DFT results

cubic LuNiP in F-43m, neutral lutetium-site vacancy, 24 atoms per supercell
functional: AM05
remark: doubtful: the moment doesn't fit the electron count, so bands are partly filled on this k-mesh
net magnetic moment of the simulation cell (spin only): 1.489 μ_B
maximum site-projected spin moment: 0.293 μ_B

rhombohedral Zr2Ta3(0001) surface in R-3m, 14.6 Å thin film
functional: GGA-PBEsol
electronic DOS in a window of about ±0.2 eV centered on the Fermi energy: 1.520 states/eV per atom